Simulation summary

| Formula | Symmetry | System | Theory | Formation energy [eV] |
|---|---|---|---|---|
| SrPd2Bi2 | P-1 | neutral Sr-on-Bi antisite (4-fold site), 30-atom cell, from the pure elements | PBEsol | -0.15 |
| Zn₃GeSb₄ | I4̄2m | Cᵢ (q = 0), supercell size: 32 atoms, reference: pure elements | r2SCAN | 2.94 |